Within r2SCAN, Sr₃MgNi₄O₈ (Pmmm, orthorhombic) is found to have a largest spin moment on one atom of 1.430 μB.
Within r2SCAN, HgZn₅S₆ (Pm, monoclinic) is found to have a mean electron effective mass of 0.18 m_e.
Within PBE, a 2D form of BiInSb₄Te₉ (+0.8% biaxial strain in its plane) (remark: doubtful) is found to have an electron affinity of 4.33 eV.
Within r2SCAN, LiPb₂ReO₆ (Fm3̄m, cubic) is found to have a bulk modulus of 108 GPa.
Within GFN1-xTB (tight binding), ordered Ge₀.₈₇₅Si₀.₁₂₅ (Amm2, orthorhombic) is found to have a lowest optical phonon at the zone centre (negative if imaginary) of 48.78 cm⁻¹.
Within r2SCAN, LiCo₆P₄ (P6̄m2, hexagonal) is found to have a formation energy of -0.58 eV/atom.
HfZrTi2Si4 (Pm) (+1.2% biaxial strain in the (001) plane) was studied in PBEsol, where its lattice constant a equals 5.180 Å, its lattice constant b equals 3.734 Å, its lattice constant c equals 6.641 Å, its density equals 6.178 g/cm³, its mean distance to the nearest neighbour equals 2.543 Å and its shortest distance from Hf to its first shell of neighbours equals 2.668 Å.
Within GFN1-xTB (tight binding), CoNiSi₂ (P4/mmm, tetragonal) (-3.6% biaxial strain in the (100) plane, other dimensions held) (remark: without LO-TO splitting) is found to have a highest zone-center phonon frequency of 391 cm-1.